B2GP-PLYP-D3(BJ)//ωB97X-D3(BJ) run on gas-phase dissociative ionization e⁻ + SnMe2(OMe) → SnMe(OMe) + CH3⁺ + 2 e⁻ (remark: not checked against measurements) finished: 0 K thermochemical limit for the reaction = 10.91 eV
ωB97M-V//ωB97X-D3(BJ) run on XeF2 + F⁻ channel of DEA to gaseous XeF3 (remark: not checked against measurements) finished: 0 K thermochemical limit for the reaction = -3.15 eV
B2GP-PLYP-D3(BJ)//ωB97X-D3(BJ) run on TaH⁻ formation by electron attachment to gas-phase TaHCl with loss of a neutral chlorine atom (remark: not checked against measurements; a ground state's spin is unsure) finished: 0 K thermochemical limit for the reaction = 4.17 eV
B2GP-PLYP-D3(BJ)//ωB97X-D3(BJ) run on gas-phase dissociative electron attachment e⁻ + Hf(OMe) → Hf + OCH3⁻ (remark: not checked against measurements; an atom's spin-orbit lowering may be too small) finished: 0 K thermochemical limit for the reaction = 3.80 eV
ωB97M-V//ωB97X-D3(BJ) run on electron-impact ion-pair formation of As⁺ and Br⁻ from gas-phase AsBr (remark: not checked against measurements; an atom's spin-orbit lowering may be too small) finished: 0 K thermochemical limit for the reaction = 8.95 eV
r2SCAN-D4//ωB97X-D3(BJ) run on gas-phase dissociative ionization e⁻ + guan → (CH3)2CHNC(N(CH3)2)NC(CH3)2⁺ + H + 2 e⁻, parent molecule: the neutral radical of the N,N'-diisopropyl-2-dimethylamidoguanidinato ligand (remark: not checked against measurements) finished: 0 K thermochemical limit for the reaction = 8.13 eV
r2SCAN-D4//ωB97X-D3(BJ) run on gas-phase ion-pair formation e⁻ + SiEt(NMe2)2 → SiEt(NMe2)⁺ + NMe2⁻ + e⁻ (remark: not checked against measurements) finished: 0 K thermochemical limit for the reaction = 9.08 eV
B2GP-PLYP-D3(BJ)//ωB97X-D3(BJ) run on gas-phase ion-pair dissociation e⁻ + WF5(NH2) → WF4(NH2)⁺ + F⁻ + e⁻ (remark: not checked against measurements) finished: 0 K thermochemical limit for the reaction = 9.49 eV